ordered Ba0.5Sr0.5NbO3 [Fm-3m, #225], neutral Nb vacancy, supercell size: 30 atoms, reference: pure elements / PBEsol / defect formation energy: 3.4 eV
Ag3Hg [Pm-3m, #221] / LDA / volume: 17 Å^3/atom